Calculated properties

* an extra F atom in amorphous Ta4N, in one cell, at the most stable site, with nearby atoms Ta 2.21, Ta 2.23, Ta 2.49, Ta 2.55 Å away, without zero-point energy: PBEsol on rescaled r2SCAN geometries (remark: not checked against measurements; a most stable site has a host atom moved to another place, and a lower one may have been missed; a learned potential made the glass) solution energy at the most stable site (per atom, from F2 gas) -3.00 eV